Simulation summary

crystal & space group & case & theory & result \\
\hline
Ti$_{3}$Au$_{2}$Ga & P4/mmm & 197Au nuclear gamma resonance (NGR) spectrum & DFT (r2SCAN) & quadrupole splitting (Au) -2.03 mm/s; field gradient Vzz (Au) -19.2 ×10²¹ V/m²; field gradient's asymmetry (Au) 0.00 \\
Ca$_{3}$Ir$_{2}$Al$_{2}$ & Pbcm & 193Ir nuclear gamma resonance (NGR) spectrum & DFT (r2SCAN) & quadrupole splitting (Ir) -4.65 mm/s; field gradient Vzz (Ir) -28.1 ×10²¹ V/m²; field gradient's asymmetry (Ir) 0.67 \\